First-principles data

With r2SCAN+rVV10, we obtain for Cs3 Ge1 Te3 in No. 15 a bulk modulus of 13 GPa.
Calculations on Tl2SiF6 (thallium hexafluorosilicate) in No. 164 with the Bethe-Salpeter equation (on r2SCAN's bands) yield a binding energy of the lowest singlet exciton by the Bethe-Salpeter equation of 0.999 eV, a height of the first bright exciton above the lowest singlet of 0.000 meV, a separation of the lowest singlet from the first that isn't dark of 0.000 meV, a total oscillator strength of the first bright exciton of 15.82 per nm³, a best-polarised oscillator strength of the first bright exciton of 23.7 per nm³ and a height of the lowest singlet exciton above the lowest triplet of 1189.3 meV.
With Boltzmann equation in r2SCAN+rVV10, we obtain for GdOBr in P4/nmm a share of the lattice thermal conductivity that is tunnelling between modes at 300 K by the Boltzmann equation in r2SCAN of 1.42 % and a mean width of the phonons, as a share of their frequency, at 300 K by the Boltzmann equation in r2SCAN of 1.35 %.
Calculations on HfSe2S in P21/m (carriers: both) with HSE06 with spin-orbit coupling where it matters yield an electron effective mass of 0.28 electron masses.
With r2SCAN meta-GGA, we obtain for the (102) surface of MgZn3Se4 in I-42m an ionization energy of 6.11 eV.
With r2SCAN meta-GGA, we obtain for As1 Ge1 Ti1 in No. 129 a magnetic moment of 0.00 μB per atom.
With r2SCAN meta-GGA, we obtain for Ga1 Li2 Mg1 in No. 215 a density of 2.64 g/cm³, an energy above competing phases of -14 meV/atom, a cohesive energy of 2.19 eV/atom and a states at Fermi level of 0.28 per eV per atom.
With r2SCAN+rVV10, we obtain for Be13 Cu2 Te14 in No. 6 a theoretical band gap of 0.35 eV.
Calculations on the F10 Nb1 Sb1 (010) surface in No. 2 with r2SCAN+rVV10 yield an ionization energy of 10.83 eV.
Calculations on Ca1 Li1 N1 in No. 33 (element: Li) with r2SCAN, harmonic yield a lowest optical phonon at Γ (negative if imaginary) by r2SCAN of 52 cm⁻¹, a highest phonon at Γ without the LO shift by r2SCAN of 586 cm⁻¹, a lowest phonon among the waves that double the cell (negative if imaginary) by r2SCAN of 33 cm⁻¹, a most imaginary phonon (negative, or 0 if there is none) by r2SCAN of 0 cm⁻¹, a top of the phonon spectrum by r2SCAN of 590 cm⁻¹ and a mean phonon frequency by r2SCAN of 327 cm⁻¹.
Calculations on Ba3O2 in P4/nmm with rev-vdW-DF2 yield a formation energy of -2.13 eV per atom.
With r2SCAN meta-GGA, we obtain for Os1 Re14 Ru1 in No. 38 a formation energy of -0.04 eV per atom.
With r2SCAN+rVV10, from the Fermi surface, we obtain for TiTa2S6 in P-31m a mean plasma frequency of 3.89 eV.
With linear response in r2SCAN, we obtain for Nb8 Zr1 in No. 148 an electron-phonon coupling λ of 2.03.
Calculations on Li1 O4 V2 in No. 227 with r2SCAN meta-GGA (remark: only rough, in a semimetal) yield a ratio of the second-greatest to the greatest of the three principal plasma energies of 1.
With r2SCAN+rVV10, we obtain for Mg1 Sn4 Te5 in No. 87 a shear modulus of 29 GPa and a Young's modulus of 71 GPa.
With r2SCAN meta-GGA, we obtain for BaS3 (barium trisulfide) in No. 113 a bulk modulus of 38 GPa.
Calculations on Bi2CoPdO5 in P2/m with r2SCAN+U yield a shear modulus of 22 GPa and a Young's modulus of 61 GPa.
Calculations on Al1 Ge2 K3 Na2 S8 in No. 5 with r2SCAN meta-GGA yield a shear modulus of 8 GPa and a Young's modulus of 20 GPa.
Calculations on GaSiAs in P212121 with r2SCANh yield a theoretical least direct gap of 1.26 eV, a theoretical band gap with spin-orbit coupling of 1.07 eV, a density of 4.76 g/cm³ and an energy above competing phases of 294 meV/atom.
With r2SCAN meta-GGA, we obtain for Lu3GaN in Pm-3m a magnetic moment of 0.00 μB per atom.
With r2SCAN+rVV10, we obtain for Cd1 Cr2 Te3 in No. 119 a largest atomic moment of 3.70 μB, a magnetisation of 0.49 T, a size of the spin polarisation at Fermi level of 100 % and a lead of parallel spins over the best other order of 20 meV per magnetic atom.
Calculations on Ga2GeO5 in P21/m (temperature: 300) with Boltzmann equation in PET-MAD, on a structure that the potential relaxed and DFT didn't yield a share of the lattice thermal conductivity that is tunnelling between modes at 300 K by the Boltzmann equation in a learned potential of 15.05 %, a share of the heat-carrying phonons' scattering that is by four-phonon collisions at 300 K by the Boltzmann equation in a learned potential of 18.3 %, a free path beyond which half of the heat is carried at 300 K by the Boltzmann equation in a learned potential of 7.8 nm, a lattice thermal conductivity along a at 300 K by the Boltzmann equation in a learned potential of 1.93 W/(m K), a lattice thermal conductivity along b at 300 K by the Boltzmann equation in a learned potential of 5.80 W/(m K) and a lattice thermal conductivity along c at 300 K by the Boltzmann equation in a learned potential of 2.31 W/(m K).
Calculations on As5 Cd2 Ga1 S1 Si2 Zn1 in No. 1 with HSEsol (remark: without LO-TO splitting) yield a highest zone-center phonon of 453 cm⁻¹.